Calculated properties

We ran r²SCAN on Cl on the Al sublattice at the Σ5 (210)[001] symmetric tilt GB of Cu3Au-type Al3Sc (substituting for Al 3.9 Å from the boundary plane, one solute atom per 1.12 nm²) (remark: not checked against measurements) and found that its E_seg relative to a substitutional site in bulk Al3Sc (negative if bound) is -0.30 eV.